Calculated properties

1. tetragonal TaNb2Mo3 (space group P4/mmm): PBEsol with spin–orbit coupling total e–ph coupling constant 0.26, partial λ of the lowest three phonon branches relative to λ_tot 20 %, superconducting critical temperature T_c 0.00 K, anisotropic superconducting transition temperature 0.00 K, electronic heat capacity coefficient renormalised by electron-phonon coupling 9.8 mJ/(K² mol of formula units), Fermi-level density of states g(E_F) summed over spin 0.55 per eV per atom